First-principles data

DFT-PBEsol run on zinc-blende GaSb [F-43m], B on Ga's site, neutral (remark: the host's gap nearly or wholly closes in this functional) finished: onsite force constant Φ_ii of the boron atom along any direction = 8.4 eV/Å²